Calculated properties

| crystal | symmetry | theory | bulk modulus B0 [GPa] |
|---|---|---|---|
| ordered RhCd0.125Zn0.875Sb | Fm-3m | r2SCAN+rVV10 | 107 |
| KHf20HTe8 | Pm | r2SCAN+rVV10 | 39 |
| MnTiV4O14 | P-3 | r2SCAN+U | 33 |
| Rb2MgSb4O12 | R-3 | r2SCAN+rVV10 | 96 |
| V6CN | P-1 | DFT-r2SCAN | 230 |
| Cu4CdFeIn2Te8 | P-4 | DFT-r2SCAN | 50 |
| Sc5SnB8Sb | P3m1 | r2SCAN+rVV10 | 133 |
| CaAlCrO4 | Pnma | DFT-r2SCAN | 199 |